Simulation summary

hexagonal SnV in P6/mmm, no. 191, +1% biaxial strain in the (10-10) plane by PBEsol → theoretical E$_{gap}$ 0.00 eV
monoclinic NaS$_{8}$ in Cm, no. 8, at 1.5 GPa by r²SCAN → V/N 23.1 Å³/atom
monoclinic Ag$_{2}$Ga$_{2}$S$_{5}$Zn in Cm, no. 8 by r²SCAN → reciprocal of the direction-averaged inverse hole effective mass 0.834 m0
tetragonal Bi$_{2}$CsMg$_{4}$Sb in P4/mmm, no. 123 by LDA → V/N 30.7 Å³/atom